First-principles data

HfSiO₄ [I4₁/amd], Si_{Hf}–V_{O} complex, defect charge -2, C1 point symmetry
functional: r2SCAN
mean distance from Si to 2 O neighbours (for the defect's Si): 1.879 Å
net spin moment: 0 μB

HfZrO₄ [Pc], Si_{Hf}–V_{O} complex, polar ortho. phase, Hf and Zr (001) planes stacked alternately, O site of coordination number 3, net charge -2, C1 defect symmetry
functional: RPBE at r²SCAN's lattice
mean distance from Si to 2 O neighbours (for the defect's Si): 1.749 Å

HfO2 [Pca21], Si on Hf's site next to a vacancy of O, charge 0, at a 3-fold site of O, C1 symmetry
functional: r2SCAN
mean distance from Si to 2 O neighbours (for the defect's Si): 1.751 Å
net spin moment: 0 μB

θ-Al₂O₃, Si_{Al}–V_{O} complex, q = -1, 3-coordinate O site, point group C1
functional: RPBE at r²SCAN's lattice
mean distance from Si to 2 O neighbours (for the defect's Si): 1.747 Å